DFT-HSE06 run on 4H-SiC, pair made of a C monovacancy and a substitutional Mg impurity at the Si site (V_C–Mg_Si), 4H polytype, Si(h) and C(k) sites, q = +1, S = 1/2, ~C1 finished: sum of C atomic spin populations = 0.90 electrons, sum of Mg atomic spin populations = 0.06 electrons, sum of Si atomic spin populations = 0.04 electrons